DFT results

Formula	Space group	Case	Functional	Remark	Result
gaseous InMe(OAc)	-	name: (acetato)(methyl)indium	CCSD(T)//ωB97X-D3(BJ)	not checked against measurements	ionization energy without geometry relaxation 7.58 eV; ionization energy (adiabatic) 6.50 eV; vertical electron affinity EA_v 1.35 eV; AEA 1.83 eV; negative-ion vertical detachment energy 2.33 eV
CH3-terminated Si(111) (one CH3 per top-layer Si)	-	etch step (*Si)3Si(CH3) + HF(g) + HF(g) → (*Si)2SiF(CH3) + *SiH + HF(g) (HF breaking the Si-Si back bond, with a second HF as the proton's relay), simulation box with 1.15 nm² in-plane area	r2SCAN+rVV10	-	d(Si–F) of the new bond in the product 1.65 Å; d(Si–H) of the new bond in the product 1.50 Å
amorphous MoO3 surface (4.1 OH nm⁻²) representing the native oxide on Mo relative to the amorphous SiO2 surface (4.1 OH nm⁻²)	-	initial uptake of bis(tert-butylimido)bis(dimethylamido)molybdenum with no inhibitor, 10 Pa precursor partial pressure	transition-state theory on HSE06-D3(BJ)//r2SCAN+rVV10 (no better than guessing on published processes)	r2SCAN+rVV10 missed its lab check on sticking probabilities; first steps on ideal surfaces, not a film's selectivity; one patch of a glass that a learned potential made; the slab has a lower form; this approach missed its lab check on selectivity; uptake on SiO2 may be too high; uptake on oxidised Mo may be too high	log₁₀ of the uptake-rate ratio of oxidized Mo to SiO2 at 150 °C 0.0; log₁₀ of the uptake-rate ratio of oxidized Mo to SiO2 at 250 °C 0.0; log₁₀ of the uptake-rate ratio of oxidized Mo to SiO2 at 350 °C 0.0
HfO2:(La,F) in the polar Pca2₁ phase, 3.12% cation-site La and 1.56% anion-site F	-	fully relaxed (zero stress), one Hf31LaO63F SQS realization, single ferroelectric domain, Voigt axes 1 ∥ long lattice vector and 3 ∥ P counted from fluorite	DFT-LDA	not checked against measurements	piezo coefficient d33 -2.8 pm/V; piezo coefficient d31 -1.5 pm/V; piezo coefficient d32 -1.6 pm/V; piezo coefficient d15 -1.4 pm/V; piezo coefficient d24 7.5 pm/V; effective piezoelectric coefficient d33,f of a clamped film along c -3.92 pm/V
4H-SiC	-	Fe interstitial defect (Fe_i), 4H polytype, charge +1, spin 3/2, about C3v symmetry, nucleus: C with 4 Si at 1.88 to 1.89 Å, 4.99 Å from the atom with the most spin, mean of 3 alike	PBEsol on HSE06 geometries	-	¹³C Fermi contact term a 1.38 MHz; ¹³C anisotropic hyperfine parameter b (A∥ = a + 2b) 0.35 MHz; Voronoi spin population of the atom 0.007 electrons
free pair of neutral tellurium and bismuth atoms	-	lowest state found, positive when the dipole vector (− to +) points toward Bi	scalar-relativistic r2SCAN	-	dipole moment μ at an interatomic distance of 1.5 Å -0.49 D; dipole moment μ at an interatomic distance of 1.6 Å -0.44 D; dipole moment μ at an interatomic distance of 1.8 Å -0.21 D; dipole moment μ at an interatomic distance of 2 Å 0.22 D; dipole moment μ at an interatomic distance of 2.2 Å 0.77 D; dipole moment μ at an interatomic distance of 2.4 Å 1.34 D
methyl-terminated amorphous SiO2 with residual OH (2.8 Si-CH3 and 1.4 OH per nm²), a model of SiOCH	-	reaction O-H* + MoOF4 → O-MoOF3* + HF, 1.45 nm² of surface per supercell	rev-vdW-DF2//r2SCAN+rVV10	r2SCAN+rVV10 missed its lab check on barriers; one patch of a glass that a learned potential made; the slab may have a lower form	activation energy from the adsorbed state 0.78 eV; apparent activation energy relative to the separated reactants 0.07 eV
cubic In2O3	-	S replacing O (SO), uncharged defects, concentration 1×10^20 cm^-3	HSE06 (partly with r2SCAN force constants) + T-matrix and Boltzmann transport	the same calculation in r2SCAN missed its lab check	decrease in the lattice contribution to the thermal conductivity at 300 K 9.3 %; Δ(1/κ) at 300 K 8.1 m K/kW
surface reaction Al(CH3)F_ads → AlF_ads + CH3_ads at the Al/Ni-terminated (110) surface of NiAl	-	-	RPBE//rev-vdW-DF2	this method puts whole depositions too far uphill	ΔE_rxn (species adsorbed separately) 0.88 eV
a free-standing (-101) film of 8 cation layers cut from monoclinic (P21/c) Hf0.5Zr0.5O2	-	Hf and Zr in alternate planes, at +1.5% biaxial strain, bare	HSE06 on r2SCAN+rVV10 geometries	this method missed its lab check; the k-mesh can miss a band edge	ionization energy (IE) from the bulk VBM to the mean vacuum level of the two faces 7.27 eV
tetragonal (P42/nmc) HfO2 with Ce on 6.25% of the cation sites	-	stress-free, one quasi-random Hf30Ce2O64 cell	DFT-LDA	-	shortest pseudocubic lattice parameter 5.025 Å; intermediate pseudocubic lattice parameter 5.030 Å; longest pseudocubic lattice constant 5.114 Å
w-Al0.83Sc0.17N:Gd with Gd at 8.33% of cation sites	-	stress-free, Al36Sc8Gd4N48 SQS supercell, one configuration, monodomain	hybrid DFT (HSE06)	not checked against measurements	second-order elastic constant C11 308 GPa; second-order elastic constant C12 146 GPa; second-order elastic constant C13 124 GPa; second-order elastic constant C33 251 GPa; second-order elastic constant C44 98 GPa
baddeleyite-type HfO2	-	native Hf interstitial (Hf_i), charge +3, spin 1/2, about C1 symmetry, nucleus: O with 4 Hf at 2.03 to 2.29 Å, 4.29 Å from the atom with the most spin	DD-PBE0 on HSE06 geometries	-	isotropic ¹⁷O hyperfine constant A_iso -0.91 MHz; electron–nuclear dipolar coupling constant T for ¹⁷O (A∥ = A_iso + 2T) -3.30 MHz; quadrupolar coupling constant χ of oxygen-17 1.21 MHz; Voronoi spin population of the atom 0.025 electrons
solid MgF2	P42/mnm	etch reaction MgF2(s) + Hhfac(g) → MgF(hfac)(g) + HF(g)	RPBE//r2SCAN+rVV10	only r2SCAN+rVV10 has a lab check's verdict	net reaction energy per atom removed 2.31 eV
free pair of neutral sulfur and chlorine atoms	-	head-on approach along the lowest potential curve found, at the stated c.m. energy	scalar-relativistic ωB97M-V	not checked against measurements	distance of closest approach at 1000 eV 0.4341 Å; distance of closest approach at 3000 eV 0.2704 Å
step AlH3Cl* + Cu* → AlH2Cl* + CuH* on the Al-terminated (001) facet of the θ phase of CuAl2	-	-	harmonic transition-state theory on r2SCAN+rVV10//rev-vdW-DF2	the same calculation in rev-vdW-DF2 missed its lab check on barriers; the surface itself rearranges; the saddle has no imaginary mode on a rigid slab	200 °C forward rate constant per site at unit coverages, log10(k/s⁻¹) 8.9; 300 °C forward rate constant per site at unit coverages, log10(k/s⁻¹) 9.6; 400 °C forward rate constant per site at unit coverages, log10(k/s⁻¹) 10.1
decomposition of adsorbed CHCHC to adsorbed C2H2 and adsorbed atomic carbon on Ni/Si-terminated NiSi(111)	-	-	rev-vdW-DF2	the surface itself rearranges; a much lower path may exist	C···C distance in the TS, breaking bond 2.10 Å; ν‡ (magnitude of the imaginary frequency, fixed slab) 357 cm-1; net QTAIM charge on the adsorbate in the transition state -2.94 e; ΔZPE‡ (forward) -0.09 eV
an isolated pair of neutral Cr and Os atoms	-	lowest electronic state found, relative to the separate atoms	scalar-relativistic ωB97M-V	not checked against measurements; lacks spin-orbit coupling, which matters here	interaction potential at an internuclear distance of 1.6 Å 2.635 eV; interaction potential at an internuclear distance of 1.8 Å 0.121 eV; interaction potential at an internuclear distance of 2 Å -0.811 eV
InAs	-	Cr interstitial defect (Cr_i)	hybrid DFT (HSE06)	a lower state may be missing; a further charge may be stable; this method missed its lab check	highest thermodynamically stable charge state 1 e; lowest thermodynamically stable charge state 0.00 e
gas-phase reaction Mo(CH2CHCH2)4 → MoH(CH2CHCH2)3 + CH2CCH2	-	-	PBE0-D3(BJ)	not checked against measurements	enthalpy change for the reaction at 298 K 199.4 kJ mol⁻¹; ΔrS(298 K, 1 bar) 217 J/(mol K)
a-InGaZnO4 obtained at a quenching rate of 270 K ps⁻¹	-	O atom (bonded to 2 In, 1 Ga and 1 Zn at 1.86 to 2.35 Å), defect-free quenched configuration #3	LAK on r2SCAN geometries	such values missed their lab check; a learned potential made the glass	¹⁷O NMR quadrupolar coupling parameter C_Q -1.82 MHz
cubic ZrCu2Cd	Fm-3m	geometry optimized at the r²SCAN level	r2SCAN+SOC + Boltzmann transport with a constant mean free path	the same calculation in r2SCAN missed its lab check	low-field ordinary Hall constant at 295 K (positive if hole-like) 3.76 ×10⁻¹⁰ m³/C
TiN(111), with a full layer of O in the places of the next N, and H on one O in three	-	reaction O-H* + MoO2Cl2 → O-MoO2Cl* + HCl (first ligand exchange), slab model with a 0.93 nm² lateral cell	rev-vdW-DF2//r2SCAN+rVV10	not checked against measurements	energy change on going from the separated reactants to the separated products -0.14 eV; energy of the separated products relative to the separated reactants, at the best site found -0.23 eV; energy of reaction from isolated reactants to adsorbed products, before any product desorbs -0.57 eV; desorption energy of the gaseous product 0.43 eV
bare Ru(0001) surface	-	reaction [C4H10O3P]H* + MoO2Cl2 → [C4H10O3P]MoOCl2(OH)* at a full inhibitor layer of butylphosphonic acid (bound by BuPO3H2 → PC4H10O3* + ½ H2; 5.7 per nm²), 1.57 nm² of surface per supercell	optB88-vdW//r2SCAN+rVV10	not checked against measurements; a chelated product may be lower; a product has no bond to the surface, and might desorb; the reference layer relaxed to a lower form	energy of the adsorbed products relative to the separated reactants -0.04 eV